Simulation summary

Calculations on a (001) slab of orthorhombic AsPr3Se2 (space group #71) with DFT (r2SCAN) yield a workfunction of 2.49 eV. With r2SCAN+rVV10, we obtain for YVO4 (space group I41/amd) a density of 4.28 g/cc, a decomposition energy (negative if stable) of -192 meV/atom and a cohesive energy Ec of 6.78 eV atom⁻¹. Measurements on it find a density of 4.22 g/cm³ (298 K). Calculations on rhombohedral N2YZr (space group #166) with r2SCAN, with independent particles yield a k (film, λ = 193 nm) of 1.25, a Re(ñ) of the film at 193 nm of 2.65 and a film thickness required to reach an optical density of 3 at 193 nm of 82 nm. Calculations on orthorhombic Se5Ti (space group #63) with DFT (r2SCAN) yield a net magnetic moment μ of 0.00 μB/atom. Calculations on orthorhombic Mg3MoN4 (space group #31) with r2SCAN+rVV10 yield a largest principal value of the r2SCAN BTE lattice thermal conductivity tensor at 300 K of 43.67 W/(m·K) and an increase in lattice thermal conductivity on isotopic purification at 300 K (dispersion-corrected r2SCAN) of 8.0 %. With DFT (r2SCAN), we obtain for tetragonal La2Ni4Si3Zn (space group #99) (remark: the magnetic order is undecided) a net magnetic moment μ of 0.08 μB/atom. Calculations on tetragonal Ga3GdNi (space group #107) with r2SCAN, with independent particles yield a k (film, λ = 193 nm) of 2.34 and a Re(ñ) of the film at 193 nm of 1.16. With DFT (r2SCAN), we obtain for a (10-13) slab of trigonal Hf2N3Nd (space group #164) a workfunction of 2.24 eV. With Boltzmann equation in r2SCAN, we obtain for tetragonal BaCa3N4Si (space group #88) a wave-like tunneling fraction of the lattice thermal conductivity at 300 K from the Boltzmann transport equation with r2SCAN of 61.87 %, a r2SCAN Boltzmann-transport lattice thermal conductivity anisotropy (highest/lowest direction) at 300 K of 1.03, a r2SCAN phonon thermal conductivity κph in the direction of poorest heat conduction at 300 K of 0.97 W/(m·K), a mean relative phonon linewidth at 300 K (BTE, r2SCAN) of 3.21 % and an average lattice thermal conductivity at 300 K from the Boltzmann transport equation with r2SCAN of 0.98 W/(m·K). Calculations on trigonal CrO6ScTe (space group #150) with r2SCAN, with HSE06's ε∞ yield a maximum phonon frequency ω_max at Γ (with NAC) of 787 cm-1 and a static birefringence of 0.15. Calculations on tetragonal AlSiTc (space group #107) with DFT (r2SCAN) yield a shear modulus μ of 168 GPa and a tensile modulus of 396 GPa. With DFT (r2SCAN), we obtain for rhombohedral AlAsGaP (space group #160) (temperature: 300) a largest principal value of the r2SCAN BTE lattice thermal conductivity tensor at 300 K of 51.69 W/(m·K), a directionally averaged lattice thermal conductivity κl at 300 K for a monoisotopic composition (Peierls–Boltzmann equation, r2SCAN) of 48.37 W/(m·K), a τ_4ph⁻¹/τ_tot⁻¹ for heat-carrying modes (r2SCAN-BTE, T = 300 K) of 8.3 %, a phonon MFP at 50% of cumulative κL at 300 K from the Boltzmann transport equation with r2SCAN of 179.1 nm, an aa component of the lattice thermal conductivity tensor at 300 K (BTE with r2SCAN force constants) of 51.69 W/(m·K) and a κ_lat,b (300 K, BTE, r2SCAN) of 51.69 W/(m·K). Calculations on monoclinic AsCuZr2 (space group #11) with DFT (r2SCAN) yield a ΔEf of -0.81 eV atom⁻¹. Calculations on orthorhombic InSe3Y (space group #62) with r2SCAN+rVV10 yield a net magnetic moment μ of 0.00 μB/atom. With Boltzmann equation in r2SCAN+rVV10, with Al's mass set to 112.4, we obtain for CdAlBiTe (space group R3m) (temperature: 300, mass of: Al, mass: 112.4) a κl,avg (300 K, BTE, r2SCAN, mass of one element modified) of 5.99 W/(m·K), a lattice thermal conductivity along the most conductive direction at 300 K (BTE, r2SCAN, atomic mass of one element changed) of 6.22 W/(m·K), a κ_lat along the lowest-conductivity axis (T = 300 K, BTE, r²SCAN, mass of one atomic species changed) of 5.52 W/(m·K), a r2SCAN-BTE phonon thermal conductivity anisotropy factor (highest/lowest direction) at 300 K after changing the atomic mass of one element of 1.13, an isotopically pure average lattice thermal conductivity at 300 K (r2SCAN, BTE, one element's mass changed) of 6.05 W/(m·K) and a r²SCAN BTE mode-averaged phonon linewidth normalized by frequency at 300 K with mass substitution on one element of 1.30 %. Calculations on a (22-1) slab of monoclinic Ag2Br2Cl2Zn (space group #5) with r2SCAN+rVV10 yield a surface energy γ of 0.31 J/m². Calculations on the (11-20) surface of BaPd4Ga6 (space group P-6m2) with DFT (r2SCAN) yield a surface energy γ of 0.89 J/m². With DFT (r2SCAN), we obtain for orthorhombic O12Ti3W2 (space group #60) a V/N of 16.4 Å³/atom. Calculations on a (100) slab of cubic AlNiTm4 (space group #216) (non-spin-polarized) with DFT (r2SCAN) yield a surface energy γ of 1.37 J/m². Calculations on TiS5 (space group Cmcm) with r2SCAN+D4 (remark: only rough, in a semimetal) yield an ωp,mid/ωp,max (principal values) of 0.59. With r2SCAN with the gap of HSE06, with independent particles, we obtain for rhombohedral BiLa3O6 (space group #148) a maximum principal index of refraction at λ = 532 nm of 2.18. With r2SCANh, we obtain for rhombohedral O8Sr3Ta2 (space group #166) a V/N of 15.7 Å³/atom. With DFT (r2SCAN), we obtain for monoclinic CdCu2GeS3Te (space group #8) an aa component of the lattice thermal conductivity tensor at 300 K (BTE with r2SCAN force constants) of 3.93 W/(m·K), a κ_lat,b (300 K, BTE, r2SCAN) of 3.63 W/(m·K), a c-axis κ_lat at 300 K from first-principles Boltzmann transport (r²SCAN) of 3.47 W/(m·K), a phonon MFP at 50% of cumulative κL at 300 K from the Boltzmann transport equation with r2SCAN of 126.5 nm, a directionally averaged lattice thermal conductivity κl at 300 K for a monoisotopic composition (Peierls–Boltzmann equation, r2SCAN) of 3.64 W/(m·K) and a τ_4ph⁻¹/τ_tot⁻¹ for heat-carrying modes (r2SCAN-BTE, T = 300 K) of 15.1 %. With DFT (r2SCAN), we obtain for the (01-15) surface of Sc4ZnAl3 (space group R-3m) a workfunction of 3.76 eV.